First-principles data

compound	symmetry	case	method	remark	result	experiment
GaBe3Mn2	R-3m	-	r2SCAN	-	shear modulus 122.3 GPa; Young's modulus 264 GPa	-
Li3Cr2O5	P-1	-	r2SCAN+U	-	density 4.05 g/cm³; energy above competing phases 28 meV/atom; states at Fermi level 0.19 per eV per atom	-
Li2CaMgN2	I-42d	-	r2SCAN	-	volume 12.1 Å³/atom	-
MnNaSb	P4/nmm	transition: Néel	r2SCAN+rVV10 fit to orders, Monte Carlo	-	Néel temperature by the fit to orders 396 K	Néel temperature 380 K (PbFCl type)
PtNaRbC2	P-3m1	-	r2SCAN+rVV10	-	magnetic moment 0.00 μB/atom	-
Be2MgTeO6	R-3	-	r2SCAN	-	volume 9.5 Å³/atom	-
AlYCaO4	I4mm	-	HSE06	-	magnetic moment 0.00 μB/atom	-
BiNaS2	R-3m	-	r2SCAN	-	density 5.15 g/cm³; energy above competing phases -95 meV/atom; cohesive energy 3.20 eV/atom	-
Nb3MnN4	Pm-3m	-	r2SCAN	-	magnetic moment 0.44 μB/atom	-
ZnCu6Ni	P4/mmm	-	r2SCAN	-	formation energy -0.05 eV/atom	-
Fe4Sr2CP3	Amm2	-	r2SCAN	-	volume 16.5 Å³/atom	-
ScSeBr	Pmmn	-	r2SCAN+rVV10	-	density 4.23 g/cm³; energy above competing phases 2 meV/atom; cohesive energy 4.76 eV/atom	-
TiCdO3	Pna2_1	-	r2SCAN	-	bulk modulus 169 GPa	TiCdO3 (perovskite, Pnma): bulk modulus 212 GPa (adiabatic aggregate value)
Be3BaO4	P-62c	-	r2SCAN, on the structure from r2SCAN	-	electronic permittivity in r2SCAN 3.18	-
Mn2AgLiO5	C2/m	-	r2SCAN+U	-	volume 11.9 Å³/atom	-
MnV2S4	C2/m	-	r2SCAN	-	formation energy -1.20 eV/atom	-
Mg2ZnN2	P3m1	-	HSE06	-	magnetic moment 0.00 μB/atom	-
TiLi2N2	P-3m1	-	DD-r2SCANH	-	calculated band gap 1.94 eV	-
CrVP	P4/nmm	-	PBE	-	bulk modulus 210 GPa	-
MgB2O4	Pbcn	-	PBE0	-	volume 9.9 Å³/atom	-
ZnGe2I6	Pm	-	r2SCAN+D4	-	density 4.91 g/cm³; energy above competing phases 49 meV/atom	-
Fe4KO7	P312	-	r2SCAN+U	-	density 3.95 g/cm³; energy above competing phases 27 meV/atom; states at Fermi level 0.28 per eV per atom	-
KHP2O6	P1	-	r2SCAN	-	volume 18.3 Å³/atom	-
Ni2BaGeP	P4/nmm	-	r2SCAN	-	bulk modulus 70 GPa	-
Mn2GeTe3	R-3m	-	r2SCAN+rVV10	-	largest atomic moment 4.38 μB; magnetisation 0.00 T; lead of parallel spins over the best other order -91 meV per magnetic atom	-
PdNiO2	P6_3/mmc	-	r2SCAN	the magnetic order is undecided	largest atomic moment 1.00 μB; magnetisation 0.00 T; size of the spin polarisation at Fermi level 0.0 %; lead of parallel spins over the best other order -2 meV per magnetic atom	-
NbBaLiO4	P6_3	-	PBE	-	density 4.03 g/cm³; energy above competing phases 52 meV/atom; cohesive energy 5.98 eV/atom	-
RuCrBa2O6	R-3m	transition: Curie	r2SCAN linear response, mean field	-	mean-field Curie temperature by linear response 922 K	-
HfNF	P4/nmm	-	PBE	-	density 8.50 g/cm³; energy above competing phases 28 meV/atom; cohesive energy 6.78 eV/atom	-
AlOF	P3m1	-	r2SCAN+D4	-	density 3.21 g/cm³; energy above competing phases 245 meV/atom	-
WBI2Cl4	Pmma	element: W	PBEsol+U+V (U and V by linear response)	-	band gap by PBEsol+U+V 2.50 eV	-
Rh3GdB	Pm-3m	-	r2SCAN	-	bulk modulus 192 GPa	-